{"formula": "Nb4Rh4Bi3Sb", "sg": "P-43m", "xc": "r2SCAN+rVV10", "average DOS within approximately ±0.4 eV of the Fermi level [states/eV per atom]": 0.749, "spin polarization near the Fermi level [%]": 68.49, "largest local spin magnetic moment μ_spin [μ_B]": 1.481}
{"formula": "NbMo4Si", "sg": "Amm2", "xc": "GGA-PBEsol", "longitudinal sound velocity vl (polycrystalline) [km/s]": 6.145, "transverse acoustic velocity vT in polycrystalline form [km/s]": 2.885, "θD from elastic constants [K]": 391.0}